First-principles data

HSE06 predicts that CsSnF3 in R3m has a theoretical minimum vertical gap between the valence and conduction bands of 4.13 eV. HSE06 gives orthorhombic O3 S1 in Pna21 a theoretical minimum vertical gap between the valence and conduction bands of 7.35 eV.